Within r²SCAN, a boron–vacancy defect pair (B_C–V_Si) in 4H-silicon carbide (hexagonal Si site plus cubic (k) C site, M(q = -1) = 2 μ_B, M(q = -2) = 1 μ_B) (remark: the same atoms are lower as another defect; from an extrapolated curve; such barriers missed their lab check, and real ones can be far lower) is found to have a classical electron-capture energy barrier from the crossing of the configuration-coordinate curves, initial charge -1 of 0.11 eV. Within HISS, a nitrogen–nitrogen defect pair (N_O–N_O) in baddeleyite-type hafnium oxide (3-fold Hf-coordinated O site (mean distance 2.08 Å) and 3-fold Hf-coordinated O site (mean distance 2.08 Å), total magnetic moment 0 μB for q = 0 and 1 μB for q = -1, metastable configuration for q = -1) (remark: it has rearranged away from the named sites; one charge is never the lowest (negative U); such barriers missed their lab check, and real ones can be far lower) is found to have a classical electron-capture energy barrier from the crossing of the configuration-coordinate curves, initial charge 0 of 0.02 eV and a Marcus activation energy for electron capture by the defect in charge state 0 of 0.03 eV. A cadmium–magnesium defect pair (Cd_Ga–Mg_Ga) in GaN (gallium nitride) (total spin moment of 2 μB in the 0 charge state and 1 μB in the -1 charge state) was studied in DD-r²SCAN (remark: from an extrapolated curve; such barriers missed their lab check, and real ones can be far lower), where its classical hole trapping barrier from configuration-coordinate potential energy curves, defect charge -1 before capture equals 0.08 eV and its Marcus barrier height for hole trapping at the defect with charge -1 equals 0.03 eV. A silicon interstitial (Si_i) in Si (silicon) (total spin moment of 0 μB in the +2 charge state and 1 μB in the +1 charge state) was studied in r²SCAN (remark: one charge is never the lowest (negative U); from an extrapolated curve; such barriers missed their lab check, and real ones can be far lower), where its classical electron-capture energy barrier from the crossing of the configuration-coordinate curves, initial charge +2 equals 0.03 eV, its Marcus activation energy for electron capture by the defect in charge state +2 equals 0.00 eV and its Marcus barrier height for hole trapping at the defect with charge +1 equals 0.01 eV. Within HSE06, chromium incorporated on the titanium sublattice (Cr_Ti) in anatase titanium dioxide (total spin moment of 1 μB in the +1 charge state and 2 μB in the 0 charge state) (remark: such barriers missed their lab check, and real ones can be far lower) is found to have a classical electron-capture energy barrier from the crossing of the configuration-coordinate curves, initial charge +1 of 0.31 eV and a Marcus activation energy for electron capture by the defect in charge state +1 of 0.34 eV. Zinc incorporated on the gallium sublattice (Zn_Ga) in β-gallium oxide [C2/m, monoclinic] (on Ga bonded to 4 O at 1.84 Å on average, magnetization 2 μB per cell at charge +1 and 1 μB per cell at charge 0, not the lowest-energy form at charge 0) was studied in HISS (remark: from an extrapolated curve; such barriers missed their lab check, and real ones can be far lower), where its classical electron-capture energy barrier from the crossing of the configuration-coordinate curves, initial charge +1 equals 1.05 eV. Within DD-r²SCAN, Na on Al's site in α-Al2O3 [R-3c] (net spin 1 μB at charge -1 and 0 μB at charge -2) (remark: from an extrapolated curve; such barriers missed their lab check, and real ones can be far lower) is found to have a classical hole trapping barrier from configuration-coordinate potential energy curves, defect charge -2 before capture of 0.24 eV. Nitrogen incorporated on the oxygen sublattice (N_O) in baddeleyite (zirconia) (on O bonded to 3 Zr at 2.09 Å on average, magnetization 1 μB per cell at charge +2 and 0 μB per cell at charge +1, not the lowest-energy form at charge +2) was studied in HSE06 (remark: one charge is never the lowest (negative U); the host also self-traps holes; such barriers missed their lab check, and real ones can be far lower), where its classical hole trapping barrier from configuration-coordinate potential energy curves, defect charge +1 before capture equals 0.03 eV and its Marcus barrier height for hole trapping at the defect with charge +1 equals 0.03 eV. Within HISS, a scandium–hydrogen defect pair (Sc_Hf–H_i) in HfZrO4 (HZO) [Pc, monoclinic] (total spin moment of 0 μB in the 0 charge state and 1 μB in the -1 charge state) (remark: one charge is never the lowest (negative U); from an extrapolated curve; such barriers missed their lab check, and real ones can be far lower) is found to have a classical electron-capture energy barrier from the crossing of the configuration-coordinate curves, initial charge 0 of 0.12 eV and a Marcus activation energy for electron capture by the defect in charge state 0 of 0.13 eV. Within HISS, cobalt incorporated on the indium sublattice (Co_In) in bixbyite indium oxide [Ia-3, cubic] (on In bonded to 6 O at 2.18 Å on average, magnetization 1 μB per cell at charge +1 and 2 μB per cell at charge 0, not the lowest-energy form at charge 0) (remark: a lower electronic state was found; the host also self-traps holes; such barriers missed their lab check, and real ones can be far lower) is found to have a classical hole trapping barrier from configuration-coordinate potential energy curves, defect charge 0 before capture of 0.02 eV and a Marcus barrier height for hole trapping at the defect with charge 0 of 0.01 eV.